First-principles data

When an In atom (bonded to 5 O at 2.07 to 2.23 Å) in a-In–Ga–Zn–O with cation ratio In:Ga:Zn = 5:1:3 (pristine, quenched model 2) is calculated with HSE06 on r2SCAN geometries (remark: such values missed their lab check, which had only other elements; a learned potential made the glass), the quadrupole coupling C_Q of ¹¹⁵In is 124 MHz.
We ran ωB97M-V//ωB97X-D3(BJ) on gas-phase H atom loss from SbH⁺ to form Sb⁺ (remark: not checked against measurements; an atom's spin-orbit lowering may be too small) and found that its dissociation energy at 0 K is 2.53 eV.